According to r²SCAN-D4//PBE0-D3(BJ), the gas-phase reaction Mo(NtBu)2(StBu)2 + NH3 → Mo(NtBu)2(NH2)(StBu) + tBuSH (remark: not checked against measurements) has a reaction enthalpy at 298 K of 53.0 kJ/mol. According to r²SCAN+rVV10, a free-standing (-101) film of 8 cation layers cut from monoclinic (P21/c) HfO2 (with 3 H2O taken up on each face per 35 Å² cell) (remark: not checked against measurements; sensitive to the arrangement of H) has a mean bond length in cation layer 1 (counted from the face with the higher vacuum level) of 2.130 Å, a mean bond length in cation layer 2 (counted from the face with the higher vacuum level) of 2.128 Å, a mean bond length in cation layer 3 (counted from the face with the higher vacuum level) of 2.125 Å, a mean bond length in cation layer 4 (counted from the face with the higher vacuum level) of 2.124 Å, a mean bond length in cation layer 5 (counted from the face with the higher vacuum level) of 2.124 Å and a mean bond length in cation layer 6 (counted from the face with the higher vacuum level) of 2.122 Å. According to HSE06, Ge_Si-C_O in low quartz (SiO2) (charge -1, spin 1/2, about C1 symmetry, nucleus: O with 2 Si at 1.60 to 1.65 Å, 2.81 Å from the atom with the most spin) has a principal ¹⁷O hyperfine value (smallest in size) of -2.87 MHz, a principal ¹⁷O hyperfine value (middle in size) of -3.04 MHz, a principal ¹⁷O hyperfine value (largest in size) of -18.1 MHz and a core-polarization part of the isotropic ¹⁷O hyperfine coupling of 3.87 MHz. According to transition-state theory on optB88-vdW//r²SCAN+rVV10, the reaction HfCp2Cl2 → Hf(C5H5)2Cl* + Cl* (HfCp2Cl2 = dichlorobis(cyclopentadienyl)hafnium) at a full inhibitor layer of acetylacetone (enol) (bound by Hacac → C5H7O2* + ½ H2; 2.7 per nm²) on bare tungsten(110) (in-plane cell area 1.48 nm², pressure of the gas 10 Pa) (remark: not checked against measurements; a product has no bond to the surface, and might desorb; other bonds change too; the inhibitors move aside, over an unknown barrier; the product can fall back, so it assumes a further step that takes 1 s; with estimated vibrations) has a log10 of the net rate per site in s⁻¹, ignoring competing reactions (150 °C) of -13.5, a log10 of the net rate per site in s⁻¹, ignoring competing reactions (250 °C) of -13.8 and a log10 of the net rate per site in s⁻¹, ignoring competing reactions (350 °C) of -13.9. According to RPBE//rev-vdW-DF2, CH3NH adsorbed on Ru(10-15) (remark: the same calculation in rev-vdW-DF2 missed its lab check) has a formation energy (against CH4(g), NH3(g) and H2(g)) of 0.33 eV. According to B3LYP-D4/C-PCM, the second transition state in the aqueous cleavage of the Si-C bond of SiF3-CH2SiH3 (a cluster model of SiC or SiCO) by water (3 further explicit waters, in pure water, associative path; at this point: H transfer) has a Si-C distance (bond to the leaving group) of 1.864 Å and a magnitude of the imaginary frequency of 236 cm-1. At the r2SCAN level, Al3Sc (Pm-3m) (L12 structure, in shear on (111) along [11-2], other stresses relaxed) (remark: not checked against measurements) shows an engineering shear strain at the peak stress of 21 %. At the r²SCAN+rVV10 level, Pca21-phase HfO2 doped with 3.12% Y and 3.12% Gd (cation-site basis) and containing 1.56% compensating O vacancies (O-site basis) (cell relaxed to zero stress, single Hf30YGdO63 SQS, all units switched together via the tetragonal structure) (remark: the tetragonal structure is distorted) shows a mean travel of the anions relative to the cations of 0.537 Å and an effective charge of an anion over its travel of -1.95 e. At the optB88-vdW//rev-vdW-DF2 level, the reaction Hf(N(CH3)2)2N* + H* → Hf(N(CH3)2)N* + HN(CH3)2* on Hf/N-terminated HfN(100) (remark: this method puts whole depositions too far uphill; the program warned about an electronic state) shows a reaction energy (each species adsorbed separately) of 1.64 eV. According to PBE0-D3(BJ), the gas-phase reaction SiPh4 → SiPh3 + Ph has a Si-C distance to the leaving ligand in the reactant of 1.873 Å, a total Wiberg-Mayer bond order to the leaving ligand of 0.87, a relaxed force constant of the bond that breaks of 290 N/m, a Bader charge on the leaving ligand in the reactant of -0.71 e and an electronic dissociation energy to unrelaxed fragments of 436 kJ/mol. According to r²SCAN+rVV10 with HSE06 band edges, the Se_S defect in 2H-MoS2 (P63/mmc) has an only stable charge of 0.00 e. At the LDA level, a rutile TiO2 supercell (8 formula units) with 1 Sc and 1 V substituting for Ti atoms (minimum-energy configuration among those tried, relaxed to σ = 0, SG P1, ideal rutile axes a ≤ b, one domain, 0 K, constant strain) (remark: the same calculation in r2SCAN+rVV10 missed its lab check; the cell is polar, so this may be a frozen ferroelectric's response; undoped rutile TiO2 comes out much too soft) shows a permittivity between fields of ±1 MV/cm (along c) of 78.3, a polarization induced by 1 MV/cm (along c, in the stiffer sense) of 6.79 μC/cm², an energy density stored at 1 MV/cm (along c, in the stiffer sense) of 3.37 J/cm³, a polarization induced by 1 MV/cm (along c, in the softer sense) of 6.90 μC/cm² and an energy density stored at 1 MV/cm (along c, in the softer sense) of 3.44 J/cm³. According to rev-vdW-DF2 on r²SCAN+rVV10 geometries, Cr/1T-SnS2 monolayer with one upper-face S monovacancy (one Cr atom, no substrate) (remark: the same calculation in r2SCAN+rVV10 missed its lab check) has an energy relative to the free atom (at the transition state for passing through) of -2.76 eV and an energy relative to an adatom on the pristine sheet (at the transition state for passing through) of 0.84 eV. According to r2SCAN, off-center H_Co in CoSi2 (Fm-3m) (remark: not checked against measurements) has a formation energy relative to that of H's most stable site (extreme Co-rich limit, where a native defect costs no energy) of 1.06 eV, a formation energy relative to that of H's most stable site (extreme Si-rich limit, where a native defect costs no energy) of 0.12 eV and a formation energy relative to that of H's most stable site (chemical potentials midway between their two extremes) of 0.59 eV. According to ωB97M-V//ωB97X-D3(BJ), Ru(PH3)⁻(g) → Ru⁻(g) + PH3(g) (remark: not checked against measurements; a ground state's spin is unsure; spin-contaminated; an atom's spin-orbit lowering may be too small) has a dissociation energy at 0 K of 0.70 eV. According to ωB97X-D3(BJ), gaseous Ti(NH2)2(NMe2) (name: diamido(dimethylamido)titanium) has a zero-point energy of 3.542 eV.